Q: What does r²SCAN give for tetragonal TiNb₂Ni₂Ru (space group I4/mmm, No. 139) (remark: doubtful: the cell and its end members may not have kept one structure)?
A: The ΔE_mix vs. P4/mmm TiNb₂Ru₃ and P4/mmm TiNb₂Ni₃ is -13.02 meV per atom.